* titanium(0001) on a β-gallia-type alumina(100) substrate: r²SCAN+rVV10 (remark: this method failed its lab check) interfacial work of separation 1.33 J/m², W_adh (upper limit 2 × metal surface energy) 1.33 J/m², θc 116 degrees [measured: Ti on Al2O3: work of adhesion = 2.01 J/m² (single crystal, (0001) face, liquid metal)]
* Ta3Be gate on a-HfO2: r2SCAN meta-GGA (remark: a learned potential made the glass; this method failed a lab check: effective work function on HfO₂) EWF 3.746 eV
* rock-salt lithium iodide (100)/cubic ScAuSn(100) heterointerface: r²SCAN+rVV10 with HSE06 band edges valence-band offset (LiI minus ScAuSn) -2.97 eV, conduction-band offset (LiI minus ScAuSn) 1.84 eV
* Pnnm Bi2O2S(021) on P4/mmm K2PdCl4(100): r²SCAN+rVV10 with HSE06 band edges valence-band offset (Bi2O2S minus K2PdCl4) 1.15 eV
* cubic Ir3Ge7(110) on an orthorhombic Si2CN4(100) substrate: r²SCAN+rVV10 minimum distance across the interface d_min 1.93 angstrom, interface dipole Δ -0.35 eV
* Pm-3m NbIr3(100) on I41/amd TiO2(112): r²SCAN+rVV10 minimum distance across the interface d_min 1.90 angstrom, interface dipole Δ -0.93 eV
* a-Si0.9Al0.1O1.95/4H-SiC gate stack: dielectric-dependent PBE0 (remark: a learned potential made the glass) computed band-gap energy of the gate insulator 9.319 eV
* tetragonal BST50(100) [perovskite (110)] on a cubic gallium nitride (110) substrate: r²SCAN+rVV10 interfacial work of separation 1.92 J/m², minimum distance across the interface d_min 1.88 angstrom
* Sr0.5Ca0.5HfO3/LaSc0.5In0.5O3 on Sr0.5Ca0.5HfO3(001): a dielectric-dependent hybrid + spin-orbit coupling (remark: this method failed a lab check: barrier for electrons) conduction-band offset (LaSc0.5In0.5O3 minus Sr0.5Ca0.5HfO3) 0.560 eV
* a-LuPO4/4H-SiC gate stack: r2SCAN meta-GGA (remark: a learned potential made the glass) dielectric film density 5.239 g/cm3, insulator ε∞ 2.665
* rhombohedral B13C2(0001) on perovskite gadolinium scandate (110): r²SCAN+rVV10 with HSE06 band edges (remark: this method failed a lab check: a barrier's change between two metals on one substrate; 4f levels left out) Schottky barrier Φn 3.00 eV, Schottky barrier Φp 3.29 eV
* crystalline TaWC2 gate on a-ZrO2, with 4.5 interfacial O atoms per nm²: r²SCAN with HSE06 band edges (remark: a learned potential made the glass; doubtful) Schottky barrier Φp 2.694 eV